Simulation summary

PBEsol (partly with r2SCAN force constants) + T-matrix and Boltzmann transport run on zinc-blende InP (F-43m), Ru on In's site, charge +1, no free-carrier scattering, 1e20 defects/cm³ (remark: the same calculation in r2SCAN missed its lab check on dopants that give free carriers; the defect's scattering is probably a little low; from a small supercell, whose images affect the defect strongly) finished: average inverse phonon lifetime due to defects at 0.5 THz = 0.019 ns⁻¹, average inverse phonon lifetime due to defects at 1 THz = 0.80 ns⁻¹, average inverse phonon lifetime due to defects at 1.5 THz = 16 ns⁻¹, average inverse phonon lifetime due to defects at 2 THz = 51 ns⁻¹, average inverse phonon lifetime due to defects at 3 THz = 11 ns⁻¹
HSE06 (partly with r2SCAN force constants) + T-matrix and Boltzmann transport run on β-Ga2O3, Sn on the Ga site (SnGa), octahedral Ga site, charge +1, no free-carrier scattering, 1e20 defects/cm³ (remark: the same calculation in r2SCAN missed its lab check on dopants that give free carriers; the defect's scattering is probably a little low) finished: average inverse phonon lifetime due to defects at 1.5 THz = 0.49 ns⁻¹, average inverse phonon lifetime due to defects at 2 THz = 2.3 ns⁻¹, average inverse phonon lifetime due to defects at 3 THz = 13 ns⁻¹, average inverse phonon lifetime due to defects at 4 THz = 38 ns⁻¹, average inverse phonon lifetime due to defects at 6 THz = 24 ns⁻¹
PBEsol (partly with r2SCAN force constants) + T-matrix and Boltzmann transport run on diamond (C), V_C, charge +2, no free-carrier scattering, 1e20 defects/cm³ (remark: the same calculation in r2SCAN missed its lab check on dopants that give free carriers; from a small supercell, whose images affect the defect strongly; a lower structure may have been missed; this charge state may not be the stable one) finished: average inverse phonon lifetime due to defects at 4 THz = 0.70 ns⁻¹, average inverse phonon lifetime due to defects at 6 THz = 3.8 ns⁻¹, average inverse phonon lifetime due to defects at 8 THz = 14 ns⁻¹, average inverse phonon lifetime due to defects at 12 THz = 110 ns⁻¹, average inverse phonon lifetime due to defects at 16 THz = 220 ns⁻¹, average inverse phonon lifetime due to defects at 24 THz = 140 ns⁻¹
PBEsol (partly with r2SCAN force constants) + T-matrix and Boltzmann transport run on c-BAs, F on the As site (FAs), charge +1, 1 unpaired electron, F relaxed off the site, no free-carrier scattering, 1e20 defects/cm³ (remark: the same calculation in r2SCAN missed its lab check on dopants that give free carriers; leaves out scattering by the defect's spin or reorientation; from a small supercell, whose images affect the defect strongly) finished: average inverse phonon lifetime due to defects at 1.5 THz = 2.3 ns⁻¹, average inverse phonon lifetime due to defects at 2 THz = 8.9 ns⁻¹, average inverse phonon lifetime due to defects at 3 THz = 110 ns⁻¹, average inverse phonon lifetime due to defects at 4 THz = 140 ns⁻¹, average inverse phonon lifetime due to defects at 6 THz = 100 ns⁻¹, average inverse phonon lifetime due to defects at 8 THz = 91 ns⁻¹
HSE06 (partly with r2SCAN force constants) + T-matrix and Boltzmann transport run on ZnInGaO4 (R3m, #160), Cr on the Ga site (CrGa), ordered model, charge +1, 2 unpaired electrons, no free-carrier scattering, 1e20 defects/cm³ (remark: the same calculation in r2SCAN missed its lab check on dopants that give free carriers; the defect's scattering is probably a little low; leaves out scattering by the defect's spin or reorientation; the real, disordered material conducts heat much less well) finished: average inverse phonon lifetime due to defects at 0.5 THz = 0.0052 ns⁻¹, average inverse phonon lifetime due to defects at 1 THz = 0.066 ns⁻¹, average inverse phonon lifetime due to defects at 1.5 THz = 0.29 ns⁻¹, average inverse phonon lifetime due to defects at 2 THz = 1.0 ns⁻¹, average inverse phonon lifetime due to defects at 3 THz = 19 ns⁻¹, average inverse phonon lifetime due to defects at 4 THz = 9.1 ns⁻¹
HSE06 (partly with r2SCAN force constants) + T-matrix and Boltzmann transport run on 4H-SiC, O on the C site (OC), 4H polytype, hexagonal (h) C site, charge +2, no free-carrier scattering, 1e20 defects/cm³ (remark: the same calculation in r2SCAN missed its lab check on dopants that give free carriers; the defect's scattering is probably a little low) finished: average inverse phonon lifetime due to defects at 2 THz = 0.15 ns⁻¹, average inverse phonon lifetime due to defects at 3 THz = 1.0 ns⁻¹, average inverse phonon lifetime due to defects at 4 THz = 5.4 ns⁻¹, average inverse phonon lifetime due to defects at 6 THz = 200 ns⁻¹, average inverse phonon lifetime due to defects at 8 THz = 51 ns⁻¹, average inverse phonon lifetime due to defects at 12 THz = 63 ns⁻¹
PBEsol (partly with r2SCAN force constants) + T-matrix and Boltzmann transport run on beta-Si3N4, Sb on the Si site (SbSi), charge -1, Sb relaxed off the site, like an interstitial beside a vacancy, no free-carrier scattering, 1e20 defects/cm³ (remark: the same calculation in r2SCAN missed its lab check on dopants that give free carriers; the defect's scattering is probably a little low; this method makes the pure crystal's conductivity far too high) finished: average inverse phonon lifetime due to defects at 2 THz = 5.1 ns⁻¹, average inverse phonon lifetime due to defects at 3 THz = 200 ns⁻¹, average inverse phonon lifetime due to defects at 4 THz = 130 ns⁻¹, average inverse phonon lifetime due to defects at 6 THz = 150 ns⁻¹, average inverse phonon lifetime due to defects at 8 THz = 190 ns⁻¹, average inverse phonon lifetime due to defects at 12 THz = 150 ns⁻¹
PBEsol (partly with r2SCAN force constants) + T-matrix and Boltzmann transport run on zinc-blende AlP (F-43m, #216), N on the P site (NP), neutral, 1e20 defects/cm³ (remark: the same calculation in r2SCAN missed its lab check) finished: average inverse phonon lifetime due to defects at 1 THz = 0.033 ns⁻¹, average inverse phonon lifetime due to defects at 1.5 THz = 0.25 ns⁻¹, average inverse phonon lifetime due to defects at 2 THz = 1.3 ns⁻¹, average inverse phonon lifetime due to defects at 3 THz = 14 ns⁻¹, average inverse phonon lifetime due to defects at 4 THz = 58 ns⁻¹, average inverse phonon lifetime due to defects at 6 THz = 170 ns⁻¹